clean amorphous HfO2 surface, ligand transfer O* + CF4 → O-CF3* + F*, which hands F to a top Hf atom (originally bonded to 5 O), simulation cell with a 1.19 nm² cross-section parallel to the surface / r2SCAN+rVV10 (remark: not checked against measurements; one patch of a glass that a learned potential made) / adsorption energy before reaction (negative if bound) -0.50 eV / reaction energy (from the separated reactants to the product) -2.18 eV / reaction energy (from the separated reactants to the product, at the best site found) -2.98 eV
(110)-oriented RuO2 with a clean surface, etch step CF4(g) → CF3 (on 1 Ru) + F (on 1 Ru), where the CF3 is held only through its F, with no bond from its C to the surface (CF4 breaking its C-F bond), simulation cell with a 1.18 nm² cross-section parallel to the surface / rev-vdW-DF2//r2SCAN+rVV10 (remark: not checked against measurements; its electronic state is in doubt; r2SCAN+rVV10's magnetism here may be an artefact) / adsorption energy before reaction (negative if bound) -0.34 eV
Si(100)-(2×1), with one H on each dimer atom, reaction Si-H* + Ti(OMe)4 → Si-Ti(OMe)3* + MeOH (ligand exchange on a hydrogen-ended surface), 1.18 nm² cell / r2SCAN+rVV10 (remark: not checked against measurements) / adsorption energy before reaction (negative if bound) -0.55 eV / reaction energy (from the separated reactants to the separated products) 0.65 eV / reaction energy (from the separated reactants to the adsorbed products, before desorption) -0.02 eV / desorption energy of the gaseous product 0.67 eV
chlorinated α-Al2O3(0001) with surface densities of 5.1 nm⁻² terminal Cl and 5.1 nm⁻² bridging OH, reaction O-H* + Si2Cl6 → O-Si(SiCl3)Cl2* + HCl (first ligand exchange; SiCl3 = trichlorosilyl), calculated in a cell of 1.37 square nanometers / HSE06-D3(BJ)//r2SCAN+rVV10 (remark: not checked against measurements) / adsorption energy before reaction (negative if bound) -0.44 eV / reaction energy (from the separated reactants to the separated products) 1.71 eV / reaction energy (from the separated reactants to the adsorbed products, before desorption) 1.75 eV / desorption energy of the gaseous product -0.04 eV
α-cristobalite SiO2(101) at a hydroxyl coverage of 4.9 nm⁻² (one OH per silanol Si), reaction In-O-H* + SiCl4 → In-O-SiCl3* + HCl (next cycle's ligand exchange; following O-H* + InMe3 → O-InMe2* + CH4 and then O-InMe2* + H2O → O-InMe(OH)* + CH4 and then O-InMe(OH)* + H2O → O-In(OH)2* + CH4; the grafted In is bonded to one O and one OH of the surface), calculated in a cell of 1.63 square nanometers / RPBE//r2SCAN+rVV10 (remark: not checked against measurements; the starting surface has a lower form) / adsorption energy before reaction (negative if bound) 0.32 eV / reaction energy (from the separated reactants to the separated products, at the best site found) -0.25 eV
β-Si3N4(0001) slab capped with 6.0 OH/nm² and 6.0 NH/nm², etch step (*N)2(*NH)SiF + HF(g) → (*N)(*NH)SiF2 + *NH (HF breaking the Si-N back bond (to *N)), computational cell spanning 1.50 nm² in the surface plane / rev-vdW-DF2//r2SCAN+rVV10 (remark: not checked against measurements; the surface is metastable, as it has a lower form) / adsorption energy before reaction (negative if bound) -0.58 eV
clean InAs(111)B-2×2, reaction Ga(CH3)3(g) → Ga(CH3)2* + CH3* (dissociative adsorption) at two atoms of one trimer (bare As and bare As), 1.92 nm² cell / rev-vdW-DF2//r2SCAN+rVV10 (remark: not checked against measurements) / adsorption energy before reaction (negative if bound) -0.53 eV / reaction energy (from the separated reactants to the product, at the best site found) -0.86 eV
germanium (100)-(2×1) surface, dimer dangling bonds each saturated by one H, reaction Ge-H* + InMe3 → Ge-Me* + InHMe2 (ligand's swap with surface hydrogen), cell cross-section 1.28 nm² parallel to the surface / rev-vdW-DF2//r2SCAN+rVV10 (remark: not checked against measurements) / adsorption energy before reaction (negative if bound) -0.47 eV / reaction energy (from the separated reactants to the separated products) -0.10 eV / reaction energy (from the separated reactants to the adsorbed products, before desorption) -0.45 eV / desorption energy of the gaseous product 0.35 eV
clean InN(000-1)-(2×2) with In adatoms, reaction C3H8(g) → CH(CH3)2* + H* (dissociative adsorption; CH(CH3)2 goes to the In adatom and H to the N rest atom) at an adatom and the nearest rest atom (bare In and bare N), cell cross-section 1.30 nm² parallel to the surface / HSE06-D3(BJ)//r2SCAN+rVV10 (remark: not checked against measurements) / adsorption energy before reaction (negative if bound) -0.54 eV / reaction energy (from the separated reactants to the product) -2.57 eV
(111) surface of SrF2, ligand transfer F* + Hacac → acac* + HF, which hands acac to a top Sr atom (originally bonded to 7 F), simulation cell with a 1.29 nm² cross-section parallel to the surface / rev-vdW-DF2//r2SCAN+rVV10 (remark: not checked against measurements) / adsorption energy before reaction (negative if bound) -0.72 eV / reaction energy (from the separated reactants to the separated products) 0.53 eV / reaction energy (from the separated reactants to the adsorbed products, before desorption) 0.12 eV / desorption energy of the gaseous product 0.41 eV
H-terminated 3C-SiC(001)-(2×1), reaction SiHCl(g) + H* → SiH2Cl* (insertion in a surface bond) at a surface Si atom, cell cross-section 1.52 nm² parallel to the surface / r2SCAN+rVV10 (remark: not checked against measurements) / adsorption energy before reaction (negative if bound) -0.77 eV / reaction energy (from the separated reactants to the product) -2.25 eV
clean AlN(000-1)-(2×2) with Al adatoms, reaction SiH2Cl2(g) → SiH2Cl* + Cl* (dissociative adsorption; SiH2Cl goes to the N rest atom and Cl to the Al adatom) at an adatom and the nearest rest atom (bare Al and bare N), cell cross-section 1.00 nm² parallel to the surface / ωB97M-V//r2SCAN+rVV10 (remark: not checked against measurements) / adsorption energy before reaction (negative if bound) -1.26 eV / reaction energy (from the separated reactants to the product) -4.62 eV